Computed values

crystal & symmetry & case & functional & result \\
\hline
Tl$_2$PdCl$_3$Br & Amm2 & substitutional Te impurity at the Br site, 1 in 4 & r2SCAN meta-GGA & total spin magnetic moment of the cell 1 μ_B; max. atomic spin moment m$_s$ 0.367 μ_B \\
TlF(010) surface & Pmmn & 17.8 Å film & DFT (PBEsol) & calculated energy band gap 2.31 eV \\